First-principles data

1. Ga2AlSb2As (space group Imm2, orthorhombic): AM05 electron effective mass 0.04 electron masses
2. WRh2 (space group Cmcm, orthorhombic): r²SCAN+rVV10 density of states within about 0.2 eV of the Fermi level 0.607 states/eV per atom